Calculated properties

## Rh(EtCp)(chd) adsorbed on Rh(111), chd: 1,3-cyclohexadiene
detailed balance with unit sticking on optB88-vdW//rev-vdW-DF2 results
remark: the same calculation in rev-vdW-DF2 missed its lab check on binding energies
log10 of the desorption rate constant in s⁻¹ (200 °C): 1.6
log10 of the desorption rate constant in s⁻¹ (300 °C): 4.4
log10 of the desorption rate constant in s⁻¹ (400 °C): 6.3

## MoOCl3 on Si-terminated h-MoSi2(10-11)
detailed balance with unit sticking on RPBE//rev-vdW-DF2 results
remark: the same calculation in rev-vdW-DF2 missed its lab check on binding energies; some starts fell apart, so it may be short-lived
log10 of the desorption rate constant in s⁻¹ (200 °C): 6.0
log10 of the desorption rate constant in s⁻¹ (300 °C): 8.3
log10 of the desorption rate constant in s⁻¹ (400 °C): 9.9